Compound, Space group, Theory, Result
Tl3MnSb2Se6, C2/m, r²SCAN+rVV10, Tl 6s contribution to N(EF) in states per eV per Tl atom 0.15; Tl 6p contribution to N(EF) in states per eV per Tl atom 0.067; Mn 3d contribution to N(EF) in states per eV per Mn atom 0.43; Sb 5s contribution to N(EF) in states per eV per Sb atom 0.15; Sb 5p contribution to N(EF) in states per eV per Sb atom 0.055; Se 4p contribution to N(EF) in states per eV per Se atom 0.47
lanthanum cobalt palladium oxide (La2CoPdO6), P2_1/c, r²SCAN+U, 44 component of the elastic stiffness tensor in Voigt notation 74.5 GPa; 55 component of the elastic stiffness tensor in Voigt notation 61.4 GPa; 66 component of the elastic stiffness tensor in Voigt notation 63.6 GPa; 15 component of the elastic stiffness tensor in Voigt notation 6.8 GPa; 25 component of the elastic stiffness tensor in Voigt notation 2.7 GPa; 35 component of the elastic stiffness tensor in Voigt notation -7.0 GPa
Ag2InGa intermetallic, R-3m, DFT-r2SCAN, Ga 4s orbital occupancy per atom 1.4; centre of gravity of the occupied Ga 4s states with respect to the Fermi energy -5.91 eV; Ga 4p orbital occupancy per atom 2.2; centre of gravity of the occupied Ga 4p states with respect to the Fermi energy -3.58 eV
two-layer pseudowollastonite (CaSiO3), -, DFT-r2SCAN, 11 component of the elastic stiffness tensor in Voigt notation 134 GPa; 12 component of the elastic stiffness tensor in Voigt notation 50.5 GPa; 13 component of the elastic stiffness tensor in Voigt notation 71.0 GPa; 22 component of the elastic stiffness tensor in Voigt notation 128 GPa; 23 component of the elastic stiffness tensor in Voigt notation 72.5 GPa; 33 component of the elastic stiffness tensor in Voigt notation 170 GPa
Rh3PtGa intermetallic, C2/c, DFT-r2SCAN, intensity reflection coefficient at 450 nm 66 %; intensity reflection coefficient at 550 nm 71 %; intensity reflection coefficient at 633 nm 72 %; intensity reflection coefficient at 650 nm 72 %
YNi3Ga2 intermetallic, Cmmm, DFT-r2SCAN, Vzz at the Y nucleus 8.54 ×10²¹ V/m²; electric field gradient asymmetry η at the yttrium nucleus 0.14; Vzz at the Ga nucleus 6.72 ×10²¹ V/m²; electric field gradient asymmetry η at the gallium nucleus 0.40; Ga quadrupolar coupling magnitude 27.8 MHz; highest pure quadrupole resonance frequency of gallium 14.3 MHz
CaLaRu2Si4, Pm, DFT-r2SCAN, Vzz at the Ca nucleus -0.27 ×10²¹ V/m²; electric field gradient asymmetry η at the calcium nucleus 0.52; Ca quadrupolar coupling magnitude 0.270 MHz; highest pure quadrupole resonance frequency of calcium 0.056 MHz; Vzz at the La nucleus 1.42 ×10²¹ V/m²; electric field gradient asymmetry η at the lanthanum nucleus 0.65
Ba4BiAsO, Cmcm, r²SCAN+rVV10, n-type DOS effective mass 0.31 m₀; effective density of states in the conduction band at room temperature 4.3e+18 cm⁻³; energy separation to the next conduction band 0.41 eV; hole eff. mass 0.43 m₀; density of states effective mass of holes 1.2 m₀; NV (300 K) 3.2e+19 cm⁻³
strontium cobalt hafnium nitride (SrCoHf2N4), Cmcm, DFT-r2SCAN, volume per atom 13 Å³ per atom
niobium vanadium oxide (Nb2VO6), P4_2/mnm, r²SCAN+U, mean atoms-in-molecules (AIM) charge on Nb 2.86 e; mean atoms-in-molecules (AIM) charge on V 1.71 e; mean atoms-in-molecules (AIM) charge on O -1.24 e
francium thorium fluoride (Fr2ThF6), P-62m, DFT-HSE06, calculated minimum direct energy gap 8.21 eV; calculated electronic band gap Eg with SOC included 7.82 eV; calculated lowest direct bandgap including spin-orbit interaction 7.82 eV
C10H12N2O3S, P-1, r²SCAN+rVV10, ΔHf -0.1 eV/atom
lanthanum yttrium oxide (LaYO3), Imma, DFT-r2SCAN, 11 component of the elastic stiffness tensor in Voigt notation 211 GPa; 12 component of the elastic stiffness tensor in Voigt notation 72.6 GPa; 13 component of the elastic stiffness tensor in Voigt notation 103 GPa; 22 component of the elastic stiffness tensor in Voigt notation 188 GPa; 23 component of the elastic stiffness tensor in Voigt notation 109 GPa; 33 component of the elastic stiffness tensor in Voigt notation 292 GPa
Ca4Zn3Ga5 intermetallic, Pm, DFT-r2SCAN, density of electronic states at εF 0.34 per eV per atom
double perovskite LiBa2ReO6, -, DFT-r2SCAN, Vzz at the Li nucleus 0.00 ×10²¹ V/m²; Vzz at the Ba nucleus 0.00 ×10²¹ V/m²; Vzz at the Re nucleus 0.00 ×10²¹ V/m²; Vzz at the O nucleus 0.99 ×10²¹ V/m²; electric field gradient asymmetry η at the oxygen nucleus 0.00; O quadrupolar coupling magnitude 0.611 MHz
cesium indium tin bromide (CsInSnBr4), I4mm, r²SCAN+rVV10 shifted to the HSE06 gap, RI (long-wavelength limit) 2.24; ε∞ 5.01; refractive index at a wavelength of 589 nm 2.35; long-wavelength birefringence 0.179; Δn at 589 nm 0.138; optical absorption edge at 1 μm⁻¹ (direct transitions only) 1.66 eV